{"compound": "Cs4PdPtC4", "space_group": "P-3m1", "method": "hybrid DFT (HSE06)", "theoretical largest spacing between adjacent energy levels near the Fermi level [eV]": 2.276, "theoretical HOMO-LUMO gap [eV]": 2.276}
{"compound": "Hf3CN2", "space_group": "No. 12", "method": "DFT (r2SCAN)", "unit-cell parameter a [Å]": 5.584, "b [Å]": 9.701, "c [Å]": 3.230}
{"compound": "SnO2", "space_group": "No. 152", "system": "(10-10) facet, 7.6 Å film", "method": "PW91", "ionization energy [eV]": 6.98, "experiment": "SnO2 (P42/mnm): ionisation energy = 8.6 eV"}
{"compound": "SnTiBa2O6", "space_group": "No. 225", "method": "DFT (PBEsol)", "unit-cell parameter a [Å]": 8.089}
{"compound": "Co5Ir", "space_group": "No. 65", "method": "DFT (PBEsol)", "unit-cell parameter a [Å]": 3.545, "b [Å]": 10.52, "c [Å]": 3.550, "mass density [g/cc]": 12.21, "nearest-neighbor distance averaged over all atoms [Å]": 2.456, "shortest nearest-neighbor distance [Å]": 2.429}
{"compound": "tetragonal AgO", "system": "(001) facet, 4.6 Å film", "method": "MACE-MPA-0 (machine-learned potential)", "E_surf [J m⁻²]": 0.62}
{"compound": "SiO2", "space_group": "No. 82", "system": "(110) facet, 6.3 Å film", "method": "DFT (LDA)", "remark": "doubtful: it includes the strain energy of another functional's geometry", "E_surf [J m⁻²]": 1.81, "experiment": "SiO2 (phase not stated): mean surface energy = 0.307 J/m² (silica)"}
{"compound": "CSi3", "space_group": "P3m1", "system": "neutral Si vacancy (next to 3 C), 36-atom cell", "method": "DFT (PBEsol)", "average nearest-neighbor outward relaxation at the defect site [Å]": -0.002, "max. displacement of host atoms [Å]": 2.084}